Within rev-vdW-DF2, a nanosheet of S1 Se1 Sn1 (#156) (3 layers) (remark: doubtful) is found to have a conduction band minimum below the vacuum level of 5.27 eV.

Within DFT-PBE, a Fe substitutional on Li (FeLi) in Li1 O4 Ti2 (#141) (1 in 4) is found to have an energy of substitution of 3.76 eV.

TaNbMoCo9 (R3m) was studied in DFT-PBEsol, where its E_f equals -0.20 eV per atom.

Within HSE06@PBE, an ordered CsBr0.5I0.5(110) slab (#123) (15.5 Å film) is found to have a computed band gap of 4.57 eV.

Within DFT (LDA), Ge1 Hf1 N8 Si4 (#82) is found to have an average electron effective mass of 0.51 m₀.

The (110) surface of LiZn (Pm-3m) (6.4 Å film) was studied in PBE+D3(BJ) (remark: doubtful: it includes the strain energy of another functional's geometry), where its γ_surf equals 1.11 J m-2.

Within HSE06@PBE, a Hf2 Mg1 O5(001) slab (#63) (10.4 Å film) is found to have an ionisation energy of 6.66 eV.

Within DFT (r2SCAN), neutral Bi on the Te site (BiTe) (next to 3 Bi) in a sheet of Bi4 Sb2 Te9 (30-atom cell) (remark: doubtful) is found to have a work function of 5.36 eV.

Within DFT-PBEsol, a (010)-oriented film of ordered W0.5Mo0.5 (about 9 Å thick ({110} on the underlying cubic axes)) is found to have a N(E) within ~0.2 eV of E_F of 0.811 states/eV per atom.

a Fe1 Mn1(110) slab (#221) (3.9 Å film) was studied in DFT (r2SCAN) (remark: doubtful: it includes the strain energy of another functional's geometry), where its γ_surf equals 2.02 J m-2.

RbKLa2Mg4O8 (I4/mmm) was studied in MACE-MPA-0 (machine-learned potential), where its θ_D from the mean sound velocity equals 415.8 K.

Within hybrid DFT (HSE06), the (11-20) surface of wurtzite HgTe (P63mc) (9.2 Å film) is found to have a conduction band minimum below the vacuum level of 3.98 eV. As measured, HgTe (F-43m) has an electron affinity of 5.5 eV.

Within DFT-PBEsol, a Mg1 Te3 Zn2(100) slab (#44) (8.7 Å film) is found to have a conduction band minimum below the vacuum level of 3.34 eV.

An Al substitutional on Si (AlSi) in As1 Nb1 Si1 (#129) (1 in 8) was studied in DFT-PBEsol, where its N(E) within ~0.4 eV of E_F equals 0.240 states/eV per atom.

Within DFT-PBE, a Mg substitutional on In (MgIn) in As1 Ga1 In1 Sb1 (#160) (1 in 7) (remark: doubtful) is found to have an energy of substitution of -0.16 eV.

Within PET-OMat-S (machine-learned potential), a neutral Mg vacancy (site 3 of 3) in Mg4SnSi3N8 (C2) (32-atom cell, from the pure elements) is found to have a defect formation energy of 5.92 eV.

Within RPBE, a (10-10)-oriented film of CdSe (cadmium(II) selenide) (about 15 Å thick, with Te for the outermost Se) is found to have an ionisation energy of 4.98 eV.

The (10-11) facet of In4Te3 (tetraindium tritelluride) (#166) (3.7 Å film) was studied in DFT-PBEsol, where its ⟨d_NN⟩ equals 2.922 Å, its separation of the film's two opposite outermost atomic planes equals 3.367 Å and its minimum interatomic distance equals 2.915 Å.

ordered Ge0.5Si2.5N4 (#82) was studied in DFT (r2SCAN), where its computed maximum gap around the Fermi energy equals 4.129 eV and its computed energy gap between occupied and unoccupied states equals 4.129 eV.

Within DFT (r2SCAN), Ge2 Ni1 Pt1 (#31) is found to have a volume per atom of 15.0 Å^3/atom.

Within DFT-PBEsol, W2C (tungsten semicarbide) (#60) is found to have a N(E) within ~0.4 eV of E_F of 0.474 states/eV per atom.

Within DFT-PBEsol, neutral Rh on the Ru site (RhRu) in Al2 Rh1 Ru1 (#123) (32-atom cell) is found to have a N(E) within ~0.4 eV of E_F of 0.362 states/eV per atom.

Within DFT-PBEsol, a Ga substitutional on Sn (GaSn) (6-fold site) in Ge2 N8 Si1 Sn3 (#12) (1 in 6) (remark: doubtful) is found to have a total spin moment per cell of 0.189 μB and a largest atomic spin magnetic moment of 0.030 μB.

The (111) facet of auricupride (AuCu3) (4.3 Å film) was studied in DFT (LDA), where its γ_surf equals 1.94 J m-2.

The (001) surface of RhCo (C2/m) (15.8 Å film) was studied in DFT-PBEsol, where its ⟨d_NN⟩ equals 2.509 Å, its separation of the film's two opposite outermost atomic planes equals 14.12 Å and its minimum interatomic distance equals 2.453 Å.

Within DFT-PBE, Fe2 Ir1 Ni1 (#123) is found to have a net magnetic moment μ of 1.71 Bohr magnetons per atom.

Within MACE-MPA-0 (machine-learned potential), Co3 Fe2 O8 Zn1 (#44) is found to have a polycrystalline transverse sound velocity of 3.331 km s⁻¹ and a θ_D from the mean sound velocity of 502.3 K.

Sc2Y (R-3m) was studied in PET-OMAD-S (machine-learned potential), where its E_f equals 0.04 eV per atom.

Within MACE-MPA-0+D3(BJ) (machine-learned potential), a neutral Si-site vacancy (VSi) in Ge1 O8 Si1 Th2 (#119) (48-atom cell, from the pure elements) is found to have a defect formation energy of 14.72 eV.

a diamond-cubic germanium(001) slab (#227) (7.2 Å film, hydrogen-capped) was studied in DFT (LDA) (remark: doubtful: it includes the strain energy of another functional's geometry), where its surface energy γ relative to the bulk crystal and gas-phase H2 equals 0.366 J m-2.

A neutral Ni-site vacancy (VNi) in NiO (nickel monoxide) (#225) (32-atom cell, O-rich) was studied in DFT-PBEsol, where its defect formation energy equals -2.66 eV.

A neutral Zr-on-Ge antisite (site 2 of 2) in HfZrGe2O8 (I-4) (24-atom cell) was studied in DFT-PBE, where its computed maximum gap around the Fermi energy equals 4.162 eV and its computed energy gap between occupied and unoccupied states equals 4.162 eV.